{"formula": "Ti3AlC", "sg": "Pm-3m", "xc": "r2SCAN meta-GGA", "formation enthalpy [eV per atom]": -0.67}
{"formula": "NiAs-type IrSb", "xc": "r²SCAN+rVV10", "formation enthalpy [eV per atom]": -0.22}
{"formula": "ordered Mg₀.₇₅Zn₀.₂₅Te", "sg": "P-43m, cubic", "xc": "r2SCAN meta-GGA", "formation enthalpy [eV per atom]": -0.92}
{"formula": "Zr₂Al", "sg": "I4/mcm, tetragonal", "xc": "r2SCAN meta-GGA", "formation enthalpy [eV per atom]": -0.36}
{"formula": "TiMo₅", "sg": "C2/m, monoclinic", "xc": "r2SCAN meta-GGA", "formation enthalpy [eV per atom]": -0.12}
{"formula": "ZrNiGa", "sg": "P-62m, hexagonal", "xc": "r2SCAN meta-GGA", "formation enthalpy [eV per atom]": -0.69}
{"formula": "HfFeAl", "sg": "Amm2, orthorhombic", "xc": "r2SCAN meta-GGA", "formation enthalpy [eV per atom]": -0.39}
{"formula": "ScAlO3 perovskite", "sg": "Pnma", "xc": "r²SCAN0", "formation enthalpy [eV per atom]": -3.66}